DFT results

AgLi₂PS₄ [I4̄2m, No. 121], +4.5% shear deformation between [100] and [001]
functional: PET-OMat-S (machine-learned potential)
energy relative to the unstrained structure: 2.274 meV atom⁻¹
τ: 0.786 GPa

CsZnGaF₆ (cesium zinc gallium fluoride) [P312, No. 149]
functional: LDA
calculated bandgap energy: 4.8 eV